Calculated properties

Ti4FePd3 (P4/mmm), (110) surface, 10.0 Å film
functional: DFT (PBEsol)
density of states within about 0.2 eV of the Fermi energy: 1.063 states/eV per atom

MoPt2SiGe2(1 1 0) surface (Pmc21), 9.9 Å thin film
functional: r2SCAN+rVV10+SOC
density of states within about 0.2 eV of the Fermi energy: 0.404 states/eV per atom

In2BiTe (Cmcm), (110) surface, 9.1 Å film
functional: DFT-LDA
density of states within about 0.2 eV of the Fermi energy: 0.333 states/eV per atom

CaPtAl4(1 1 0) surface (Cmcm), 8.1 Å thin film
functional: HSE06 hybrid DFT
density of states within about 0.2 eV of the Fermi energy: 0.360 states/eV per atom